r²SCAN run on Ga3Nb4Ta (space group #140), (101) slab, 4.5 Å film finished: average nearest-neighbor distance ⟨dNN⟩ = 2.634 Å, extent of the slab's atomic coordinates along the surface normal = 2.772 Å, shortest interatomic distance d_min = 2.503 Å
optPBE-vdW run on IrRh2Zn (space group I4/mmm) finished: minimum optical phonon frequency ω_min at the Γ point (imaginary modes negative) = 139.5 cm-1
GGA-PBEsol run on AgSnTe3Y (space group #11), (110) slab, 7.6 Å film finished: surface formation energy = 0.39 J/m2
r²SCAN+rVV10 run on CdO8Sn7 (space group #25), neutral interstitial H atom, 32-atom cell, from the pure elements finished: defect formation enthalpy ΔHf = -0.01 eV
r²SCAN+rVV10 run on CuGaZr4 (space group #124), (101) slab, 4.1 Å film finished: surface formation energy = 1.93 J/m2
r²SCAN run on Ba4SrCa3Bi4 (space group I-42m) finished: average DOS within approximately ±0.4 eV of the Fermi level = 1.116 states/eV per atom, polycrystalline shear modulus in the Voigt-Reuss-Hill approximation = 12.61 GPa, polycrystalline Young's modulus (Hill) = 32.30 GPa, energy relative to the composition-weighted average of BaCaBi and BaSrBi in their P4/nmm forms = 5.621 meV atom⁻¹, polycrystalline Poisson's ratio ν (Hill average) = 0.281, longitudinal sound velocity vl (polycrystalline) = 2.753 km s⁻¹
HISS run on Al3RhSc3Sn2 (space group #189), (10-10) slab, 6.0 Å film finished: computed bandgap = 0.00 eV
HSE run on AuCuRb2Te2, thin film exposing the (100) face, about 8 Å thick (on the ordered crystal's own axes) (remark: doubtful) finished: optical absorption of the free-standing film at λ = 589 nm = 0.812 %
vdW-DF-C09 run on InLiPdZr (space group #216), neutral Zr-on-Pd antisite defect, 32-atom cell (remark: doubtful: the moment doesn't fit the electron count, so bands are partly filled on this k-mesh) finished: net μ_spin per cell = 3.437 μB, maximum local spin moment = 1.012 μB
GGA-PBEsol run on AuZr8 (space group #139), (001) slab, 6.3 Å film (remark: doubtful) finished: average DOS within approximately ±0.2 eV of the Fermi level = 1.364 states/eV per atom
r²SCAN run on rutile O2V, (110) slab, 6.4 Å film finished: WF = 5.56 eV; vs measured: O2V (P21/c): work function 4.81 eV
BEEF-vdW run on Hf4Ni3P8 (space group P-4m2) finished: average DOS within approximately ±0.4 eV of the Fermi level = 0.432 states/eV per atom